Computed values

Calculations on oxygen vacancy with incorporated hydrogen near the interface between amorphous HfO$_{2}$ and the amorphous InGa$_{3}$Zn$_{2}$O$_{8}$ beneath it (a-InGa$_{3}$Zn$_{2}$O$_{8}$ side of interface 2, d = 0.7 Å) with HISS (remark: one site in one model; the glass itself may hold the carrier; the passivant doesn't stay bonded at the defect; a nearby site is lower; a lower state of another sort isn't counted; includes a wider rearrangement of the stack; its depth differs with its charge; the same calculation in HSE06 missed its lab check) yield a (+3/+1) charge transition level above the VBM of amorphous InGa$_{3}$Zn$_{2}$O$_{8}$ of 3.55 eV.